Formula & Symmetry & System & Method & Remark & Result \\
\hline
CuAu-ordered Ga$_{0.5}$Al$_{0.5}$As & P-4m2 & - & GFN1-xTB (tight binding) & - & K$_0$ 62 GPa \\
CsCl-type AgLi & - & -1% (110) biaxial strain & r²SCAN & - & DOS within ~0.2 eV of E$_F$ 0.275 states/eV per atom; ⟨v$_F$⟩ 10.79 10⁵ m/s; polarization-averaged intraband plasma energy 7.761 eV; orientationally averaged ρλ figure of merit 9.765 10⁻¹⁶ Ω m²; elastic strain energy 0.594 meV atom⁻¹; average in-plane stress (tensile positive) -0.730 GPa \\
GeTiW & R3m & - & GGA-PBE & - & enthalpy of formation 0.16 eV per atom \\
CGeTi$_2$ MAX phase & - & - & GGA-PBE & doubtful: it includes the strain energy of another functional's geometry & enthalpy of formation -0.85 eV per atom \\